crystal	space group	case	functional	remark	result
orthorhombic Zr3CuN	Cmcm, #63	-	HSE06	-	mean density of states in a window of roughly ±0.4 eV centred on EF 0.483 states/eV per atom
hexagonal ScTe	P6_3/mmc, #194	W_Sc center, dopant: W, 6.25%	r²SCAN	-	mean density of states in a window of roughly ±0.4 eV centred on EF 0.682 states/eV per atom
triclinic AgSO4	P-1, #2	neutral V_O center (site 2 of 4), 36-atom supercell	r2SCAN+D3(BJ)	-	mean density of states in a window of roughly ±0.4 eV centred on EF 0.282 states/eV per atom
L12 TiIr3	-	Ag_Ir center, sublattice concentration 1/24	HSE06	-	mean density of states in a window of roughly ±0.4 eV centred on EF 0.487 states/eV per atom
hexagonal Y2PtSi3	P6/mmm, #191	Zr_Y center (next to 12 Si), sublattice concentration 1/8	optB88-vdW	-	mean density of states in a window of roughly ±0.4 eV centred on EF 0.321 states/eV per atom
Ca4In2O	I41/amd	-	OFR2	-	mean density of states in a window of roughly ±0.4 eV centred on EF 0.327 states/eV per atom
hexagonal Ta3W4N7	P-6m2, #187	-	MS-PBEl	-	mean density of states in a window of roughly ±0.4 eV centred on EF 0.404 states/eV per atom
monoclinic Hf2NbSnS8	P2/m, #10	-	rVV10	-	mean density of states in a window of roughly ±0.4 eV centred on EF 0.286 states/eV per atom
NbMo2Se4Te2	-	Bi_Mo center (next to 6 Se) in a sheet, sublattice concentration 1/6	HSE06	-	mean density of states in a window of roughly ±0.4 eV centred on EF 0.289 states/eV per atom
BaPt4Pd8	C2/m	neutral Ar interstitial, 26-atom cell	r²SCAN	-	mean density of states in a window of roughly ±0.4 eV centred on EF 1.076 states/eV per atom
orthorhombic La2IrSn8	Cmmm, #65	Al_Sn center (site 2 of 3), sublattice concentration 1/24	HSE06	-	mean density of states in a window of roughly ±0.4 eV centred on EF 0.318 states/eV per atom
tetragonal ordered Sr1.5Ca0.5Zn	P4/mmm, #123	neutral V_Ca center, 24-atom supercell	EV93	-	mean density of states in a window of roughly ±0.4 eV centred on EF 0.917 states/eV per atom
tetragonal Pt5ZnAs	P4/mmm, #123	-	PBEsol	-	mean density of states in a window of roughly ±0.4 eV centred on EF 0.466 states/eV per atom
cubic Nb3Rh	Pm-3n, #223	-	PBEsol	-	mean density of states in a window of roughly ±0.4 eV centred on EF 0.911 states/eV per atom; polycrystalline shear modulus in the Voigt-Reuss-Hill approximation 92.76 GPa; isotropic Young's modulus in the Voigt–Reuss–Hill (VRH) scheme 244.0 GPa; second-order elastic constant C11 412.4 GPa; second-order elastic constant C12 123.9 GPa; second-order elastic constant C44 68.49 GPa
hexagonal LaAg3Al2	P6/mmm, #191	-	HSE12s	-	mean density of states in a window of roughly ±0.4 eV centred on EF 0.484 states/eV per atom
MgZrRuRh	P4mm	Sn substituting for Mg, 1 in 8	r²SCAN	-	mean density of states in a window of roughly ±0.4 eV centred on EF 0.390 states/eV per atom
tetragonal MgPt5Ga	P4/mmm, #123	Al_Ga center, sublattice concentration 1/4	AM05	-	mean density of states in a window of roughly ±0.4 eV centred on EF 0.768 states/eV per atom
BaPd6Si4	P-6m2	neutral Si-on-Pd antisite (11-fold site), 33-atom cell	PBEsol	-	mean density of states in a window of roughly ±0.4 eV centred on EF 0.419 states/eV per atom
Ti4W4C5	R3m	B substituting for C (site 2 of 3), 1 in 10	LDA	-	mean density of states in a window of roughly ±0.4 eV centred on EF 0.460 states/eV per atom
B1 InSe	-	Sr_In center, sublattice concentration 1/16	PBEsol	-	mean density of states in a window of roughly ±0.4 eV centred on EF 0.434 states/eV per atom
rhombohedral Y4Ir2Pd	R-3m, #166	Lu_Y center (7-fold site), sublattice concentration 1/16	vdW-DF-C09	-	mean density of states in a window of roughly ±0.4 eV centred on EF 0.525 states/eV per atom
tetragonal ZrRuRh2	P4/mmm, #123	-	mBEEF	-	mean density of states in a window of roughly ±0.4 eV centred on EF 0.939 states/eV per atom
monoclinic Y6Bi2Sb3Te	C2/m, #12	neutral Sb_i center, 36-atom supercell	r2SCAN+D3(BJ)-ATM	-	mean density of states in a window of roughly ±0.4 eV centred on EF 0.233 states/eV per atom
tetragonal ScZr2Zn3	P4/mmm, #123	neutral V_Zr center, 24-atom supercell	vdW-DF-cx	-	mean density of states in a window of roughly ±0.4 eV centred on EF 0.847 states/eV per atom
Sr3CaAg4	P4/mmm	Cd substituting for Ag, 1 in 16	HSE06	-	mean density of states in a window of roughly ±0.4 eV centred on EF 0.638 states/eV per atom
orthorhombic W2TiMoSe8	Pmm2, #25	-	mBEEF	-	mean density of states in a window of roughly ±0.4 eV centred on EF 0.313 states/eV per atom
Cd4SSe3	C2/m	-	HSE06	doubtful: the average over energy may be far from the value at the Fermi level itself, and can even change the other way	mean density of states in a window of roughly ±0.4 eV centred on EF 0.090 states/eV per atom
In2ScPd3	P4/mmm	-	vdW-DF-cx	-	mean density of states in a window of roughly ±0.4 eV centred on EF 0.450 states/eV per atom
orthorhombic Pt2PdGe	Fmmm, #69	Cu_Pt center (13-fold site), sublattice concentration 1/16	PBEsol	-	mean density of states in a window of roughly ±0.4 eV centred on EF 0.325 states/eV per atom
orthorhombic Ba4Ag3Ga	Pmm2, #25	neutral V_Ba center (next to 3 Ag and 4 Ga), 32-atom supercell	BLYP	-	mean density of states in a window of roughly ±0.4 eV centred on EF 0.759 states/eV per atom
AgAl4	I4/m	Sn substituting for Al (site 1 of 2), 1 in 32	PBEsol	-	mean density of states in a window of roughly ±0.4 eV centred on EF 0.382 states/eV per atom
La6PtSe5	C2/m	neutral O interstitial, 36-atom cell	HSE12s	-	mean density of states in a window of roughly ±0.4 eV centred on EF 0.458 states/eV per atom